Calculated properties

According to rev-vdW-DF2, In in place of one Si atom in the top plane of the Co/Si-terminated CoSi2(110) surface has a height of the indium atom over the uppermost atoms of the pristine surface of 0.65 Å, an In displacement from the ideal lattice site of 0.74 Å, a d_min(In–Co) of 2.60 Å, a d_min(In–Si) of 2.69 Å, a net charge on indium (Bader partitioning) of 0.39 e and a largest host-lattice atomic displacement u_max of 0.20 Å.